First-principles data

| compound | system | method | remark | result |
|---|---|---|---|---|
| gaseous 1,3-butadiene | C atom (bonded to H and 2 C; one of 2 alike), free molecule | r²SCAN ΔSCF on r²SCAN+rVV10 geometries | - | C 1s photoelectron peak position on a vacuum-referenced binding-energy scale calibrated with one experimental line 290.81 eV; ΔE_B(C 1s) relative to C bound to 4 H in CH4(g) -0.03 eV; initial-state term of ΔE_B(C 1s) relative to C attached to 4 H in CH4 gas 0.88 eV; C 1s BE shift due to final-state effects, referenced to C with 4 bonded H neighbors in CH4 vapor -0.91 eV |
| bare Mo(110) | C atom (in CO; bonded to O, and to 3 Mo of the surface) of reacted COS (split into CO (on Mo) and S (on Mo)), coverage 0.89 per nm² | PBEsol ΔSCF on r²SCAN+rVV10 geometries | its lab check passed, but had no case like this; other products may be lower | C 1s binding energy (referenced to the Fermi level, calibrated to one measured line) 284.92 eV |
| a-SiO2 functionalized with OH at 4.1 groups/nm² | C atom (in C3H8ClOSi; bonded to 2 H, C and Si) of the adsorbed product of the step O-Si(nPr)Cl2* + H2O → O-Si(nPr)Cl(OH)* + HCl (earlier: Si(nPr)Cl3 binds at O-H and loses Cl as HCl), θ = 0.69 nm⁻² | HSE06 ΔSCF on r²SCAN+rVV10 geometries | its lab check passed, but had no case like this; one small patch, and a learned potential made the glass; the surface is metastable, as it has a lower form; the product may have lower forms | C 1s BE (vs. E_vac of the adsorbate-free surface, one-point calibration to experiment) 290.05 eV |
| F-terminated m-HfO2(-111) (18.3 F nm⁻²) | C atom (bonded to 3 H and N; one of 8 alike) of intact adsorbed Hf(NMe2)4, θ = 0.76 nm⁻² | r²SCAN ΔSCF on r²SCAN+rVV10 geometries | its lab check passed, but had no case like this; the surface is metastable, as it has a lower form; a bond of the surface opens | C 1s BE (vs. E_vac of the adsorbate-free surface, one-point calibration to experiment) 292.31 eV |
| bare Ru(0001) | C atom (in C5O5W; bonded to O and W, and to Ru of the surface) of reacted W(CO)6 (split into C5O5W (on Ru) and CO (on Ru)), coverage 0.99 per nm² | PBEsol ΔSCF on r²SCAN+rVV10 geometries | its lab check passed, but had no case like this; other products may be lower | C 1s binding energy (referenced to the Fermi level, calibrated to one measured line) 285.39 eV |
| Si(100)-(2×1), with one OH and one H on each dimer, and every OH on the same side of the row | C atom (in CHF2; bonded to H and 2 F, and to O of the surface) of reacted CF2 (turned into CHF2 (with H from the slab, on O)), coverage 0.85 per nm² | r²SCAN ΔSCF on r²SCAN+rVV10 geometries | other products may be lower; less sure, as electrons probably drifted into a level that the hole pulls down | C 1s BE (vs. E_vac of the adsorbate-free surface, one-point calibration to experiment) 295.39 eV |
| clean α-Al2O3(0001) | C atom (bonded to 3 H and O) of intact adsorbed MeOH, θ = 0.73 nm⁻² | PBEsol ΔSCF on r²SCAN+rVV10 geometries | - | C 1s BE (vs. E_vac of the adsorbate-free surface, one-point calibration to experiment) 292.64 eV |
| gaseous N,N'-diisopropylacetamidine (HiPr-amd) | C atom (bonded to 3 H and C; C-C 1.51 Å), free molecule | HSE06 ΔSCF on r²SCAN+rVV10 geometries | - | C 1s photoelectron peak position on a vacuum-referenced binding-energy scale calibrated with one experimental line 290.79 eV; ΔE_B(C 1s) relative to C bound to 4 H in CH4(g) -0.05 eV |
| a-InGaZnO4 functionalized with OH at 6.9 groups/nm² | C atom (bonded to 3 H and C) of intact adsorbed acetic acid, θ = 0.86 nm⁻² | HSE06 ΔSCF on r²SCAN+rVV10 geometries | its lab check passed, but had no case like this; one small patch, and a learned potential made the glass; the surface is metastable, as it has a lower form | C 1s BE (vs. E_vac of the adsorbate-free surface, one-point calibration to experiment) 290.67 eV |
| clean (110) surface of RuAl | C atom (in C14H17Ru; bonded to 2 C and Ru, and to Ru of the surface) of reacted Ru(EtCp)2 (split into C14H17Ru (on Al and Ru) and H (on Ru)), θ = 1.00 nm⁻² | RPBE ΔSCF on r²SCAN+rVV10 geometries | its lab check passed, but had no case like this; other products may be lower | C 1s binding energy (referenced to the Fermi level, calibrated to one measured line) 284.37 eV |
| hydroxylated wurtzite ZnO(0001) (5.6 bridging OH/nm²) | C atom (bonded to 3 H and C) of intact adsorbed acetic acid, θ = 0.92 nm⁻² | r²SCAN ΔSCF on r²SCAN+rVV10 geometries | the slab has an unscreened polarization field; the slab's own field lowers the top's lines by roughly 0.2 eV against the substrate's; at best metastable, as a reacted form is lower; a bond of the surface opens | C 1s BE (vs. E_vac of the adsorbate-free surface, one-point calibration to experiment) 288.04 eV |
| clean (100) surface of TiN | C atom (bonded to H, 2 C and Ru; one of 4 alike) of intact adsorbed tricarbonyl(1,3-cyclohexadiene)ruthenium, θ = 0.86 nm⁻² | r²SCAN ΔSCF on r²SCAN+rVV10 geometries | its lab check passed, but had no case like this; the hole is probably overscreened in this small cell; a charge-transfer final state, so the main line may lie higher | C 1s binding energy (referenced to the Fermi level, calibrated to one measured line) 284.72 eV |
| β-Si3N4(0001) with 6.0 NH2 and 6.0 NH per nm² | C atom (in C9H17HfN2; bonded to 3 H and N; one of 4 alike) of the adsorbed product of the step N-H* + HfCp(NMe2)3 → N-Hf(C5H5)(NMe2)2* + HNMe2, coverage 0.67 per nm² | PBEsol ΔSCF on r²SCAN+rVV10 geometries | its lab check passed, but had no case like this; the product may have lower forms | C 1s BE (vs. E_vac of the adsorbate-free surface, one-point calibration to experiment) 289.75 eV |
| adsorbate-free Ir (111) facet | C atom (bonded to 2 H and 2 C) of intact adsorbed CpH, θ = 0.98 nm⁻² | r²SCAN ΔSCF on r²SCAN+rVV10 geometries | its lab check passed, but had no case like this | C 1s binding energy (referenced to the Fermi level, calibrated to one measured line) 283.99 eV |
| gaseous tris(dimethylamido)(isopropyl)tin (Sn(iPr)(NMe2)3) | C atom (bonded to 3 H and C; one of 2 alike), free molecule | RPBE ΔSCF on r²SCAN+rVV10 geometries | - | C 1s photoelectron peak position on a vacuum-referenced binding-energy scale calibrated with one experimental line 290.38 eV; ΔE_B(C 1s) relative to C bound to 4 H in CH4(g) -0.46 eV |